First-principles data

When Ge3Se2S (#38) (under biaxial strain of -1.6% in the (001) plane) is calculated with r²SCAN+rVV10, the lattice parameter a is 3.660 Å, the lattice parameter b is 8.874 Å, the c lattice constant is 8.323 Å, the density ρ is 5.011 g/cm³, the average nearest-neighbor distance is 2.483 Å and the distance from selenium to the closest atom in its first coordination shell is 2.492 Å.
When Fe5ZrTa4 (#123) (under 6 GPa) is calculated with PBEsol+DMFT, the largest local d moment surviving at long times in the paramagnet is 0.863 μB, the largest instantaneous d-shell moment m_inst is 1.850 μB and the quasiparticle mass renormalisation is 2.013.